Simulation summary

With LDA, we obtain for aluminium phosphide (P-6m2) a D(E) averaged from about 0.2 eV below to about 0.2 eV above E$_F$ of 0.317 states/eV per atom, a mean Fermi velocity ⟨v$_F$⟩ of 11.38 10⁵ m/s and an energy difference ΔE with respect to the zincblende phase of 423.8 meV per atom.